At the PET-OMat-S (machine-learned potential) level, a two-dimensional crystal of MnBiSbTe4 (both in-plane lattice constants changed by +3.6%) shows an energy difference ΔE with respect to the unstrained lattice of 17.39 meV atom⁻¹ and an average in-plane stress (tensile positive) of 3.192 N/m. According to MACE-MPA-0 (machine-learned potential), Sr2InVO6 (space group Fm-3m) (+0.75% [110]/[001] shear strain) has an energy difference ΔE with respect to the unstrained lattice of 0.138 meV atom⁻¹ and a shearing stress of 0.448 GPa. At the PBE level, Sc2GeSiO7 (space group Cm) (+1.6% biaxial strain in the (001) plane) (remark: doubtful: it includes the strain energy of another functional's geometry) shows an energy difference ΔE with respect to the unstrained lattice of -2.881 meV atom⁻¹. According to PBEsol, TaP (tantalum monophosphide) (space group I41md) (-4.5% [100] uniaxial strain, lateral dimensions fixed) has an energy difference ΔE with respect to the unstrained lattice of 40.28 meV atom⁻¹ and a uniaxial tensile stress (negative in compression) of -18.89 GPa.